Compound  Method  Remark  Penetration barrier through the sheet from the landing site [eV]
single phosphorus atom on a pristine suspended single-layer 1H-WS2 membrane  r2SCAN+rVV10  r2SCAN+rVV10 missed the one such barrier measured; the atom probably desorbs more easily than it passes  3.97
graphene (free-standing) with a six-atom, single-ring hole whose 6 rim atoms each bear one H, plus one Br atom  r2SCAN+rVV10  r2SCAN+rVV10 missed the one such barrier measured; the atom probably desorbs more easily than it passes  2.47